Calculated properties

formula; space group; system; theory; result
ZrRhCu2; I4/mmm; -; r²SCAN+rVV10; V/N 14 Å^3/atom
N3O2Zr8; R-3m, No. 166; -; HSE; calculated band-gap energy 0.0 eV
AlAu7Ba4F32; P1, No. 1; -; HSE; calculated band-gap energy 4.5 eV
Ga5MgO8; F-43m, No. 216; -; r²SCAN; bulk modulus B_0 182 GPa
AlCd2CuSe4; I-4, No. 82; -; r²SCAN+rVV10; net magnetization 0.0 μB/atom
sodalite-type Al6Ca4O13; -; neutral missing O atom, O-rich; r²SCAN; E_f 6.2 eV
Ra3LaMn2O8; Amm2; -; r²SCAN; "crystal density 8.12 g/cm^3; energy relative to the most stable decomposition products 39 meV/atom; atomisation energy per atom 5.39 eV/atom; DOS at E_F 0.04 per eV per atom"
Ni7Si3; C2/m; -; r²SCAN+rVV10; net magnetization 0.0 μB/atom
Cu2HgIn2S5; Cm, No. 8; -; r²SCAN+rVV10; "shear modulus G 23 GPa; elastic modulus 62 GPa"
CuSTeY; P2_1/c, No. 14; -; r²SCAN+rVV10; bulk modulus B_0 73 GPa
CsI6Ta; C2/c, No. 15; -; r²SCAN+rVV10; heat of formation -0.9 eV/atom
Mo4Ta; I4/mmm, No. 139; -; r²SCAN; net magnetization 0.0 μB/atom
Al8In3LuP12; P1, No. 1; -; r²SCAN; electronic contribution to the dielectric constant from r2SCAN 7.92
Mg4Mn5O18Te3; P-1, No. 2; (012) surface plane; r²SCAN+U; γ_surf 1.1 J m-2
AlC2GeV4; P-6m2, No. 187; -; r²SCAN; bulk modulus B_0 193 GPa
Zn2GeSiP4; I-4; -; G0W0 from r²SCAN (with r²SCAN's spin-orbit coupling added); "calculated min. direct gap (G0W0, incl. SOC) 2.18 eV; calculated G0W0+SOC direct–fundamental gap difference 0.13 eV"